MgCuInTe₃ (Cm); HSE06; atomic volume 32 Å³ per atom
211 MAX phase V₂AlC, point defect Mg_V, 1/16 substitution; r2SCAN; density of states within about 0.4 eV of the Fermi energy 0.508 states/eV per atom
InAl2P3 (P3m1), neutral Al vacancy (site 2 of 4), 48-atom cell; r2SCAN; mean radial displacement of the defect's first coordination shell (positive outward) 0.068 Å; largest displacement magnitude among host-lattice atoms 0.109 Å
Lu2Sc2Cu4O4SeS3 (I4mm); SevenNet-0 (machine-learned potential); formation energy from the elements -2.0 eV atom⁻¹
PbCd2SeTe2 (Cm); PBEsol; harmonic average of the effective mass of holes over crystal directions 0.615 m₀
FeMn₂S₄ (Cm), point defect Ge_Mn (6-fold site), 1/8 substitution; PBEsol+DMFT; largest screened d-shell local moment in the paramagnetic phase 3.965 μ_B; maximum equal-time d-shell moment 4.075 μ_B
MgAg3 (P63/mmc), (0001) surface, 7.1 Å film; PBEsol; E_surf 1.0 J/m²
Ta₂MoAlN₂ (P2₁/m), point defect Ti_Ta (site 1 of 2), 1/8 substitution; MACE-MPA-0 (machine-learned potential); substitution energy -1.2 eV
Ta2W3Mo2 (C2/m), neutral W vacancy (next to 2 Mo, 4 Ta and 2 W), 28-atom cell, from the pure elements; MS-B86bl (remark: doubtful: it includes the strain energy of another functional's geometry); E_form 3.8 eV
NaLiO₂ (Cmcm); PBEsol; atomic volume 11 Å³ per atom
FePd₃ (I4/mmm), (100) surface, film 3.8 angstroms in thickness; r2SCAN+SOC; density of states within about 0.2 eV of the Fermi energy 0.736 states/eV per atom; largest on-site spin moment 3.539 μ_B; largest absolute orbital contribution to an atom's magnetic moment 0.059 μ_B
LaScPd₂ (P4/mmm); PBEsol; density of states within about 0.4 eV of the Fermi energy 0.861 states/eV per atom
Au₃Zn (P6̄m2); HLE17 (remark: doubtful); density of states within about 0.4 eV of the Fermi energy 0.307 states/eV per atom
LuFe₄Ge₂ (P4₂/mnm), (100) surface, film 7.0 angstroms in thickness; PBEsol; E_surf 2.2 J/m²
Sr₃Ag₈Sn (Cm); r2SCAN; a-axis length 9.943 Å; lattice constant b 5.741 Å; lattice parameter c 10.17 Å
Ca2YAg (P4mm), (110) surface, 5.2 Å film; PBEsol; work function φ 2.9 eV
CaCoNiGe₂ (I4̄m2), neutral point defect V_Co, 25-atom supercell; r2SCAN; density of states within about 0.4 eV of the Fermi energy 0.487 states/eV per atom; spin polarization around the Fermi energy 5.97 %; total magnetization of the cell 4.291 μ_B; largest on-site spin moment 1.069 μ_B
La₂AgIn₃ (P3m1); PET-OMAD-S (machine-learned potential); formation energy from the elements -0.5 eV atom⁻¹
MgAgCu₂ (I4/mmm), (100) surface, film 3.8 angstroms in thickness; PET-MAD-S 1.6 (machine-learned potential); E_surf 1.2 J/m²
Sn2HfF8 (C2/m), sheet, 1 layer; HSE06 (remark: doubtful: it includes the strain energy of another functional's geometry); formation energy from the elements -3.1 eV atom⁻¹
Cu₃AuIn₈ (P422); PET-MAD-S 1.6 (machine-learned potential); arithmetic mean of the Voigt and Reuss shear moduli 16.61 GPa; modulus of elasticity (Hill average) 45.88 GPa; highest Γ-point phonon frequency of the simulation cell 174.7 cm-1; E_mix (ref. AuIn₂ and CuIn₂, both I4/mcm) -3.937 meV/atom; VRH Poisson's ratio 0.381; longitudinal acoustic velocity (polycrystalline average) 3.098 km/s
Ti₅Rh₄Pt (P4/mmm), (110) surface, film 8.2 angstroms in thickness; HSEsol; computed VBM–CBM gap 0.0 eV
Bi₂S₂Se (Immm); PET-MAD-S 1.6+D3(BJ) (machine-learned potential) (remark: without LO-TO splitting); top zone-centre optical mode 215 cm-1
Pt₂In₃ (P3̄m1); r2SCAN; formation energy from the elements -0.6 eV atom⁻¹